Simulation summary

hybrid DFT (HSE06) predicts that Mo2Ru3Ag2Rh (Amm2) (on the lattice of Mo2Ru3Ir2Rh) has a N(E) within ~0.2 eV of E_F of 0.481 states/eV per atom.
DFT (r2SCAN) gives ordered In0.5Al0.5As0.5Sb0.5 (P3m1) a heat of formation of -0.3 eV atom⁻¹.